Computed values

r2SCAN on PBEsol geometries run on Mo (Im-3m), randomly placed Ru atoms on Mo sites, 6.0 per 100 lattice sites finished: Fermi-level DOS per atom = 0.70 states/(eV atom)
PBEsol run on Al (Fm-3m), random substitution of aluminum by platinum, N_defects/N_sites = 2.9/100 finished: Fermi-level DOS per atom = 0.40 states/(eV atom)
RPBE on rescaled r2SCAN geometries run on ScAl (Pm-3m), isolated [110] nanowire with a diameter of 0.78 nm, made, 12 atoms per unit cell, composition Al6Sc6 finished: Fermi-level DOS per atom = 0.659 states/(eV atom)
PBEsol on rescaled r2SCAN geometries run on Pd2Al3 (P-3m1), free-standing (10-10) slab, 0.44 nm thick,, 4 atomic layers, symmetric Al termination finished: Fermi-level DOS per atom = 0.416 states/(eV atom)
LDA on PBEsol geometries run on TiSi2 (Fddd), random substitution of silicon by tin, concentration 18% on the silicon sublattice, 11.9 per 100 sites overall finished: Fermi-level DOS per atom = 0.40 states/(eV atom)
LDA on PBEsol geometries run on Ta (Im-3m), random substitution of tantalum by copper, N_defects/N_sites = 3.0/100 finished: Fermi-level DOS per atom = 1.2 states/(eV atom)
PBEsol run on Co2Si (Pnma), antisite disorder, long-range order parameter 0.74, where 1 is ordered and 0 random, begun with parallel moments (remark: any ferromagnetism of this host is weak, and may not be real) finished: Fermi-level DOS per atom = 0.82 states/(eV atom), energy per atom relative to the perfect crystal = 0.135 eV atom⁻¹
LDA on PBEsol geometries run on Ni3Al (Pm-3m), Ni lattice sites left vacant at random, 4% Ni-site defects, equivalent to 2.9 in every 100 lattice sites, spins initialized ferromagnetically (remark: any ferromagnetism of this host is weak, and may not be real) finished: Fermi-level DOS per atom = 1.2 states/(eV atom)
LDA on PBEsol geometries run on Ru (P63/mmc), random substitution of ruthenium by vanadium, N_defects/N_sites = 3.1/100 finished: Fermi-level DOS per atom = 0.81 states/(eV atom)
LDA on PBEsol geometries run on NiSi (Pnma), random substitution of nickel by titanium, concentration 12% on the nickel sublattice, 6.2 per 100 sites overall (remark: a cell changed shape, which a film might not allow) finished: Fermi-level DOS per atom = 0.40 states/(eV atom)
LDA on PBEsol geometries run on RuAl (Pm-3m), random substitution of ruthenium by platinum, concentration 24% on the ruthenium sublattice, 11.8 per 100 sites overall finished: Fermi-level DOS per atom = 0.52 states/(eV atom)
LDA on PBEsol geometries run on a-Ru36Al24N40, structure obtained by quenching the liquid (remark: some light atoms bonded to each other; its elements have begun to separate, so it may depend on the cell's size; a learned potential made the glass) finished: g(E_F) = 0.47 states/(eV atom)